orthorhombic Ru10Nb3Zr3B4 (space group Amm2, #38) | r²SCAN | average QTAIM atomic volume of Zr 12.4 Å^3 | average QTAIM atomic volume of Nb 12.7 Å^3 | average QTAIM atomic volume of Ru 16.7 Å^3 | average QTAIM atomic volume of B 7.8 Å^3
TiRhZn2 (space group F-43m) | r²SCAN | 3d-projected electron count per Ti site in the occupied bands 3.1 | centre of gravity of the occupied Ti 3d states with respect to the Fermi energy -1.87 eV | 4d-projected electron count per Rh site in the occupied bands 8.5 | centre of gravity of the occupied Rh 4d states with respect to the Fermi energy -2.73 eV | 3d-projected electron count per Zn site in the occupied bands 10 | centre of gravity of the occupied Zn 3d states with respect to the Fermi energy -7.43 eV
orthorhombic Ga5CuNiLa (space group Imm2, #44) | r²SCAN | absorption cross section per unit volume of a small sphere in water from 400 to 700 nm 12 μm²/μm³ | absorption cross section per unit volume of a small sphere in water from 700 to 1350 nm 4.3 μm²/μm³
orthorhombic CoFeB2 (space group Pmn2_1, #31) | r²SCAN | saturation magnetization 0.49 T | P(E_F) -58 %
tetragonal Ga2Zn2Sr (space group I4/mmm, #139) | r²SCAN | volume 20.2 Å3/atom
Sr2LaIn3 (space group Cmmm) | r²SCAN | reflectivity for light of wavelength 450 nm 61 % | reflectivity for light of wavelength 550 nm 63 % | reflectivity for light of wavelength 633 nm 64 % | reflectivity for light of wavelength 650 nm 63 %
monoclinic Np2Na2O7 (space group P2_1/c, #14) | r²SCAN | m_e*[010] 1.1 mₑ | effective mass of electrons along the crystallographic c axis 1.3 mₑ
monoclinic Mn6O7F5 (space group C2, #5) | r²SCAN+U | m_e*[010] 1.2 mₑ | electron effective mass along an axis tilted 2 degrees from [101] 18 mₑ
K2HgPt(CN)6·2H2O (space group P21/c) | r²SCAN+rVV10 | energy above the convex hull 251 meV per atom | cohesion energy 4.78 eV/atom | ρ 3.26 g/cc | ΔH_f (incl. SOC) -0.290 eV/atom
Ca4Pd3Au (space group Pmm2) | r²SCAN | real part of the dielectric constant at a wavelength of 633 nm -5.7 | ε_2 at 633 nm 14
orthorhombic AgTeSe2 (space group Pmn2_1, #31) | r²SCAN+rVV10 | ε_2^inter(3 eV) 10 | ε_2^inter(5 eV) 7.0
orthorhombic CoVTi (space group Amm2, #38) | r²SCAN | unscreened plasma energy of the conduction electrons 1.76 eV | minimum unscreened plasma energy over polarizations 1.53 eV | lowest plasmon energy 10.07 eV | solar absorptance α_s (opaque) 37 % | daylight transmittance of a 10 nm film 15 % | width of the energy range where the principal components of Re ε differ in sign 0.00 eV
cubic SrAg3Cs4F12 (space group Im-3m, #229) | r²SCAN | EFG V_zz (Cs) 5.33 ×10²¹ V/m² | η_Q(Cs) 0.00 | magnitude of the Cs quadrupole coupling constant 0.442 MHz | max. NQR freq. (Cs) 0.095 MHz | EFG V_zz (Ag) 4.04 ×10²¹ V/m² | η_Q(Ag) 0.00
hexagonal Fe2Si (space group P-62m, #189) | r²SCAN | unscreened plasma energy of the conduction electrons 3.07 eV | minimum unscreened plasma energy over polarizations 2.91 eV | lowest plasmon energy 21.43 eV | plasmonic quality factor −ε_1/ε_2 at 633 nm 0.18 | solar absorptance α_s (opaque) 41 % | daylight transmittance of a 10 nm film 20 %
hexagonal MoZr6Sb2 (space group P-62m, #189) | r²SCAN | reflectivity for light of wavelength 450 nm 48 % | reflectivity for light of wavelength 550 nm 53 % | reflectivity for light of wavelength 633 nm 54 % | reflectivity for light of wavelength 650 nm 55 %
monoclinic Ga2BaSi2O8 (space group P2_1/c, #14) | r²SCAN | minimum silicon–oxygen bond distance d_min 1.61 angstrom | minimum gallium–oxygen bond distance d_min 1.80 angstrom | minimum barium–oxygen bond distance d_min 2.73 angstrom
triclinic ordered KFeSe0.5S1.5 (space group P1, #1) | r²SCAN+rVV10 shifted to the HSE06 gap | theoretical absorption onset relative to the band gap 0.20 eV | optical absorption edge at 10 μm⁻¹ (direct transitions only) 2.82 eV | α at 589 nm (direct transitions only) 0.00 per μm | limiting efficiency of a 0.5-micrometre-thick solar cell based on the direct absorption spectrum 11.6 %
orthorhombic BiEuSr2Na3Sb2 (space group Amm2, #38) | r²SCAN+rVV10 shifted to the HSE06 gap | long-wavelength refractive index 2.82 | ε_inf 7.94 | index of refraction at 589 nm 3.08 | zero-frequency electronic birefringence Δn(0) 0.062 | optical birefringence at 589 nm 0.059 | optical absorption edge at 1 μm⁻¹ (direct transitions only) 1.17 eV
tetragonal CuNbZr2 (space group P4/mmm, #123) | r²SCAN | width of the energy range where the principal components of Re ε differ in sign 0.00 eV | average interband ε₂ between 800 and 2500 nm 46
monoclinic PdRhSr4 (space group C2/c, #15) | r²SCAN | ΔE_f -0.29 eV/atom
AgScSnS4 (space group Imma) | r²SCAN | electron effective mass for density of states calculations 0.22 mₑ | effective density of states in the conduction band at room temperature 2.7e+18 cm⁻³ | E_CB2 − E_CB1 0.33 eV | m_h* 0.83 mₑ | valence-band density-of-states effective mass 1.7 mₑ | effective density of states at the valence band edge at room temperature 5.3e+19 cm⁻³
BaCeI4 (space group C2/c) | r²SCAN+U | bulk modulus K 20 GPa
trigonal Np2CaRb3O9 (space group P3m1, #156) | r²SCAN+U | average Bader charge of Rb 0.85 e | average Bader charge of Ca 1.62 e | average Bader charge of Np 2.86 e | average Bader charge of O -1.10 e
Fr2NaAsF6 (space group Fm-3m) | r²SCAN | energy above the convex hull 54 meV per atom | ρ 5.99 g/cc | ΔH_f (incl. SOC) -2.640 eV/atom